First-principles data

Compound & Symmetry & System & Theory & Remark & Result & lab value \\
\hline
cubic Be$_{4}$ReGe & F$\bar{4}$3m, no. 216 & - & DFT-PBEsol & - & E$_{f}$ 0.0 eV per atom & - \\
tetragonal Pb$_{2}$Tl$_{2}$Ba & I4/mmm, no. 139 & - & r2SCAN, from the optical spectrum & - & plasma frequency of the Drude term 3.58 eV & - \\
orthorhombic CrK$_{2}$O$_{4}$ & Pnma, no. 62 & - & DFT-r2SCAN & - & density 2.79 g/cm³; ΔE vs. competing phases -171 meV/atom; atomization energy per atom 4.51 eV per atom & density = 2730 kg/m³ (298 K) \\
RhAs & P63/mmc & - & DFT-r2SCAN & - & calculated bandgap 0.0 eV & RhAs (B31, Pnma): band gap = 0 eV (a metal, no gap) \\
RbPS3 & R3m & - & r2SCAN+rVV10 & - & magnetic moment per atom 0.0 μB per atom & - \\
rhombohedral SnTi$_{2}$Bi$_{4}$O$_{12}$ & R3, no. 146 & - & G₀W₀@r2SCAN (with r2SCAN's spin-orbit coupling added) & - & minimum vertical band gap from one-shot GW with spin-orbit coupling 4.23 eV; calculated G0W0+SOC direct–fundamental gap difference 0.10 eV & - \\
tetragonal Ni$_{4}$MgBaP$_{4}$ & P4/mmm, no. 123 & - & DFT-r2SCAN & - & density 5.51 g/cm³; atomization energy per atom 4.32 eV per atom; DOS at E$_{F}$ 0.568 per eV per atom & - \\
cubic SnTiBa$_{2}$O$_{6}$ & Fm$\bar{3}$m, no. 225 & temperature: 600, doping: 21 & scattering in proportion to the density of states in r2SCAN with spin-orbit coupling & - & Seebeck coefficient at 600 K and an electron concentration of 10²¹ cm⁻³ with a scattering rate proportional to the density of states -224 uV/K; Seebeck coefficient at 600 K and a hole concentration of 10²¹ cm⁻³ with a scattering rate proportional to the density of states 189 uV/K & - \\
α-Bi2O3 & P21/c & - & r2SCAN+rVV10 & - & lowest zone-center optical phonon frequency 40 1/cm; highest optical phonon frequency for q → 0 including the nonanalytic term 565 1/cm & - \\
ThIr2BeSi & I4mm & - & DFT-r2SCAN & - & magnetic moment per atom 0.0 μB per atom & - \\
calcite-type ScBO$_{3}$ & R$\bar{3}$c, no. 167 & - & G₀W₀@r2SCAN & - & lowest direct QP gap from one-shot GW starting from r2SCAN 7.61 eV; E$_{g}$,dir − E$_{g}$ (G0W0 on r2SCAN) 0.00 eV & - \\
tetragonal InAgI$_{2}$ & I4/mcm, no. 140 & - & r2SCAN+rVV10 & - & magnetic moment per atom 0.0 μB per atom & - \\
trigonal In$_{3}$CuLi$_{5}$ & P3m1, no. 156 & - & r2SCAN, for the best-conducting or the mean polarisation & above a zero of ε1 at 2.33 eV that is too damped to count & energy of the lowest-lying plasmon mode for the most conducting or the mean polarization 11.57 eV & - \\
Ni$_{3}$ZnInGe & No. 187 & spin-unpolarized & DFT-r2SCAN & - & density 8.09 g/cm³; atomization energy per atom 3.85 eV per atom; DOS at E$_{F}$ 0.478 per eV per atom & - \\
rhombohedral YI & R$\bar{3}$m, no. 166 & - & r2SCAN+rVV10 & - & E$_{f}$ -1.1 eV per atom & - \\
monoclinic Os$_{2}$PbO$_{4}$N$_{2}$ & C2/m, no. 12 & - & DFT-r2SCAN & - & density 9.13 g/cm³; atomization energy per atom 5.01 eV per atom; DOS at E$_{F}$ 0.19 per eV per atom & - \\
trigonal TiLiTe$_{2}$ & P$\bar{3}$m1, no. 164 & - & r2SCAN+rVV10 & - & atomic volume 23 Å3/atom & - \\
Na2PtBr4 & P4/mmm & - & DFT-HSE06 & - & calculated bandgap 2.4 eV & - \\
trigonal Mg$_{2}$CaAs$_{2}$ & P$\bar{3}$m1, no. 164 & temperature: 300, grain: 50 & Boltzmann equation in PET-MAD, on a structure that the potential relaxed and DFT didn't & - & isotropic average of the lattice thermal conductivity κ$_{l}$ at 300 K from MLP-based BTE calculations 6.60 W/m·K; κ$_{L}$ along the highest-κ$_{L}$ direction (BTE, MLIP, 300 K) 7.17 W/m·K; lattice thermal conductivity along the least conductive direction at 300 K (BTE, machine-learned potential) 5.46 W/m·K; ratio of largest to smallest principal lattice thermal conductivity at 300 K from the phonon Boltzmann equation with a machine-learnt potential 1.31; mean lattice contribution to the thermal conductivity at 300 K with all elements monoisotopic (Boltzmann equation, machine-learnt potential) 6.70 W/m·K; phonon ⟨Γ/ω⟩ at 300 K (MLIP, BTE) 1.1 % & - \\
tetragonal NaSi$_{2}$BO$_{6}$ & I4$_{1}$/a, no. 88 & - & DFT-r2SCAN & - & atomic volume 12 Å3/atom & - \\
Pd2PtCdTl2 & Cmmm & - & DFT-r2SCAN & - & magnetic moment per atom 0.0 μB per atom & - \\
Th3P4-type Nd$_{3}$Te$_{4}$ & - & - & r2SCAN+rVV10 & 4f moments left out & magnetic moment per atom 0.0 μB per atom & - \\
cubic Laves phase W$_{2}$Hf & - & - & DFT-r2SCAN & - & magnetic moment per atom 0.0 μB per atom & - \\
scheelite ThGeO$_{4}$ & - & temperature: 600 & Boltzmann equation in r2SCAN & - & isotropic average of the lattice thermal conductivity at 600 K at the r2SCAN level 4.4 W/m·K; 600 K lattice thermal conductivity (LTC) in the lowest-κ direction from r2SCAN Boltzmann transport calculations 3.88 W/m·K; ratio of maximum to minimum directional lattice thermal conductivity at 600 K from the Boltzmann transport equation with the r2SCAN functional 1.19; mean relative phonon linewidth at 600 K (BTE, r2SCAN) 2.8 %; r2SCAN BTE coherent share of κ$_{lat}$ at 600 K 10 % & - \\
trigonal Bi$_{2}$PrLi$_{3}$ & P$\bar{3}$m1, no. 164 & - & DFT-r2SCAN & - & E$_{f}$ -0.9 eV per atom & - \\
rhombohedral Sn$_{2}$NaKBr$_{6}$ & R3, no. 146 & - & DFT-r2SCAN & - & magnetic moment per atom 0.0 μB per atom & - \\
Li2ZnSi & P63/mmc & - & r2SCAN+rVV10, from the optical spectrum & - & plasma frequency of the Drude term 3.02 eV & - \\
monoclinic BeCO$_{3}$ & P2$_{1}$, no. 4 & - & r2SCAN+rVV10 & - & atomic volume 10 Å3/atom & - \\
CaCu2Zn3 & P6/mmm & - & DFT-r2SCAN & - & ω$_{max}$(Γ) without LO-TO splitting 244 1/cm; wavenumber of the softest optical phonon 100 1/cm; frequency ω for in-phase motion of calcium and its periodic copies 170 1/cm & - \\
tetragonal Rh$_{4}$Ca$_{3}$K$_{9}$Si$_{4}$ & P4/mmm, no. 123 & - & DFT-r2SCAN & - & magnetic moment per atom 0.0 μB per atom & - \\
marcasite-type FeP$_{2}$ & Pnnm, no. 58 & - & r2SCAN+rVV10 & - & density 5.22 g/cm³; ΔE vs. competing phases -43 meV/atom; atomization energy per atom 4.47 eV per atom & density = 5.12 g/cm³ (X-ray) \\
SrV2O6 & C2/m & - & DFT-r2SCAN & - & calculated band gap volume deformation potential -0.32 eV; bandgap shift per unit pressure 22.6 meV per GPa & - \\